{"formula": "SiIF5", "sg": "P1, triclinic", "xc": "r²SCAN+D4", "formation energy [eV per atom]": -2.59}
{"formula": "SnI2", "sg": "P-3m1, trigonal", "experiment": "SnI2 (C2/m): formation enthalpy -34.4 kcal/mol (298 K)", "xc": "r²SCAN+rVV10", "formation energy [eV per atom]": -0.52}
{"formula": "B2S2O9", "sg": "C2, monoclinic", "xc": "PBE", "formation energy [eV per atom]": -1.59}
{"formula": "MgRh6As4", "sg": "P-6m2, hexagonal", "xc": "r²SCAN", "formation energy [eV per atom]": -0.58}